Computed values

Calculations on an intermediate of the gas-phase ligand exchange PtH2(CH3)Cp + AlH3 → PtH3Cp + AlH2(CH3) (singlet, with both the reactant and the product bonds) with PW6B95-D3(BJ)//ωB97X-D3(BJ) (remark: not checked against measurements) yield an enthalpy at 298 K relative to the separated reactants of -25.5 kJ/mol.